monoclinic Zr₄Pd₃Au [Pm] was studied in DFT-HSE06, where its calculated VBM–CBM gap equals 0.00 eV.
Within DFT-r2SCAN, trigonal Pt₂Co₅Ni₃ [P3m1] (under 5 GPa) is found to have an electronic density of states near the Fermi level (within about 0.2 eV) of 0.924 states/eV per atom, a near-E_F spin polarization of -70.39 % and a maximum local spin moment of 2.026 μB.
Within DFT-r2SCAN, Ba3Au2Zn2P4 [P-3m1] (-1% biaxial strain in the (0001) plane) is found to have an electronic density of states near the Fermi level (within about 0.4 eV) of 0.162 states/eV per atom and an average in-plane normal stress (+ tensile, − compressive) of -1.331 GPa.
orthorhombic Au₃Zn [Immm] was studied in DFT-r2SCAN, where its calculated density equals 16.27 g/cc, its avg. NN distance r_NN equals 2.700 Å, its length of lattice vector a equals 3.583 Å, its lattice constant b equals 4.283 Å, its unit-cell edge length c equals 8.728 Å and its average nearest-neighbor distance at the 8-coordinate Zn site equals 2.731 Å.